Calculated properties

## the gas-phase ion-pair formation e⁻ + CH3CHFCH3 → iPr⁺ + F⁻ + e⁻, parent molecule: 2-fluoropropane
ωB97M-V//ωB97X-D3(BJ) results
remark: not checked against measurements
thermochemical threshold energy at 0 K: 8.82 eV

## gas-phase dipolar dissociation e⁻ + Ag(PH3) → PH3⁺ + Ag⁻ + e⁻
r²SCAN-D4//ωB97X-D3(BJ) results
remark: not checked against measurements
thermochemical threshold energy at 0 K: 8.78 eV

## gas-phase ion-pair formation e⁻ + Mo(C4H6)(CO)3 → Mo(CO)3⁻ + 1,3-C4H6⁺ + e⁻, ligand: butadiene
r²SCAN-D4//ωB97X-D3(BJ) results
remark: not checked against measurements
thermochemical threshold energy at 0 K: 9.59 eV

## gas-phase dissociative ionization e⁻ + WOF4(NHMe2) → WOF4 + HNMe2⁺ + 2 e⁻
r²SCAN-D4//ωB97X-D3(BJ) results
remark: not checked against measurements
thermochemical threshold energy at 0 K: 9.14 eV